{"compound": "BMgRu", "space_group": "Fddd", "method": "r2SCAN", "remark": "−2.51 eV on another face", "*OH adsorption energy ΔE from r2SCAN [eV]": -1.82}
{"compound": "(0001) 1T-HfTe2 surface", "method": "r2SCAN", "E_surf [J/m²]": 0.04}
{"compound": "Ni31Si12", "space_group": "P321", "system": "interstitial B", "method": "r2SCAN", "relaxation volume Ω_rel of an interstitial boron atom [Å^3]": 5.8, "change in total cell magnetisation on addition of one boron atom [Bohr magnetons]": 0.00}
{"compound": "Mn2Se6Ta", "space_group": "C2/m", "method": "r2SCAN+rVV10", "exfoliation energy per unit area [meV/Å²]": 22.2}
{"compound": "AsFMgSr", "space_group": "P4/nmm", "method": "r2SCAN", "total magnetic moment per atom [μ_B/atom]": 0.00}
{"compound": "Ag2MgGeTe4", "space_group": "I-4", "method": "HSE06", "theoretical energy gap [eV]": 1.12}
{"compound": "AuO6Sc3", "space_group": "P-1", "method": "HSE06", "theoretical minimum vertical gap between the valence and conduction bands [eV]": 3.67}
{"compound": "InNaSn2", "space_group": "P212121", "method": "r2SCAN+rVV10", "theoretical energy gap [eV]": 0.42}
{"compound": "GeSeTh", "space_group": "I4/mmm", "method": "r2SCAN", "bulk modulus B [GPa]": 95}
{"compound": "Al16FeHf15Ti16", "space_group": "P-3m1", "system": "ISPIN = 1", "method": "r2SCAN", "density ρ [g/cm³]": 7.63, "crystal binding energy relative to isolated atoms [eV per atom]": 5.15, "density of states at the Fermi level [per eV per atom]": 0.851}
{"compound": "(101) Hf3Te4 surface", "space_group": "C2/m", "method": "r2SCAN", "E_surf [J/m²]": 0.23}
{"compound": "(103) As32Be8Cd7Si16Sr surface", "space_group": "I-4", "method": "r2SCAN", "remark": "may be polar", "E_surf [J/m²]": 0.74}
{"compound": "RhTe", "space_group": "P63/mmc", "method": "r2SCAN+rVV10", "density ρ [g/cm³]": 9.70, "energy relative to the most stable decomposition products [meV per atom]": 51, "crystal binding energy relative to isolated atoms [eV per atom]": 4.52, "density of states at the Fermi level [per eV per atom]": 0.57}
{"compound": "(111) NaTl-type CdLi surface", "method": "r2SCAN", "E_surf [J/m²]": 0.67}
{"compound": "(301) skutterudite As3Ir surface", "method": "r2SCAN", "remark": "may be polar", "E_surf [J/m²]": 1.45}
{"compound": "(120) CdMg2Se4Zn surface", "space_group": "Pmn21", "method": "r2SCAN", "E_surf [J/m²]": 0.41}
{"compound": "ordered Ge0.0625Si0.9375", "space_group": "P1", "method": "HSE06", "enthalpy of formation [eV per atom]": 0.00}
{"compound": "As2Co2O8Sr", "space_group": "I41cd", "method": "r2SCAN+U", "total magnetic moment per atom [μ_B/atom]": 0.00}
{"compound": "(013) ClSV surface", "space_group": "Pmmn", "method": "r2SCAN+rVV10", "E_surf [J/m²]": 0.21}
{"compound": "CuFe3Hf2", "space_group": "P63/mmc", "method": "r2SCAN", "enthalpy of formation [eV per atom]": -0.15}
{"compound": "Mn15Ni16Ag", "space_group": "Fm-3m", "method": "r2SCAN", "maximum local magnetic moment [Bohr magnetons]": 3.79, "saturation magnetization [T]": 2.11, "abs(P(E_F)) [%]": 25, "energy gain of the FM state over the most stable alternative spin configuration [meV per magnetic atom]": 26}
{"compound": "BN2Ti4", "space_group": "Cmcm", "method": "r2SCAN", "elongation of the equilibrium crystal shape": 1.09, "flatness of the Wulff construction": 1.047, "percentage area of the main crystallographic form in the equilibrium habit [%]": 51, "⟨γ⟩_Wulff [J/m²]": 2.31, "energy of formation for a particle 5 nanometres in size [eV per atom]": -1.223, "sphericity of the equilibrium crystal shape": 0.89}
{"compound": "ZnSiAsP", "space_group": "Cc", "method": "the study of doping limits (r2SCAN, against HSE06's band edges)", "p-type dopability limit above the valence band edge [eV]": -0.20, "depth of the n-type pinning level below the bottom of the conduction band [eV]": 0.208}
{"compound": "Ga3N5Sr3", "space_group": "P-1", "method": "G0W0 from r2SCAN", "theoretical E_g (G0W0) [eV]": 2.81}